First-principles data

Within PBEsol, the potassium cadmium chloride K₂CdCl₄ (C2/m, #12) is found to have an electron effective mass of 0.42 m_e.

PbZn2O3 (Immm) was studied in PBEsol+U, where its electron effective mass equals 0.92 m_e.